First-principles data

InSbTe3 (R3m), ultrathin sheet, 2-layer stack by PBE+D3(BJ) (remark: doubtful: the gap is so narrow that the bands may be crossed or inverted) → calculated direct gap Eg,dir 0.637 eV
SnGeSe4, sheet by hybrid DFT (HSE06) → calculated band gap 0.86 eV
YCl3 (C2/m), ultrathin sheet, 2-layer stack by PET-OMat-S+D3(BJ) (machine-learned potential) → cleavage energy Ecl 0.16 J/m2
WSiC2 (R3m) by DFT (PBE) → frequency of the lowest Γ-point optical mode (negative values denote imaginary frequencies) 136.2 cm⁻¹
RuCo2IrSi8 (Cmmm) by revPBE (remark: doubtful: it includes the strain energy of another functional's geometry) → enthalpy of mixing ΔH_mix from the Cmmm end members RuCo3Si8 and RuIr3Si8 -4.008 meV atom⁻¹
Al5SbPAs3 (Cm) by GFN1-xTB (tight binding) → cell volume per atom 22.2 Å³/atom
ordered Ti0.5Zr0.5, film, in (100) orientation,, ~8 Å thick ({11-20} of the parent hexagonal lattice), outermost Ti replaced by Ga by DFT (PBEsol) → work function Φ 3.47 eV
AlVC2 (R3m) by DFT (PBE) → orientationally averaged effective hole mass (harmonic average) 1.297 m0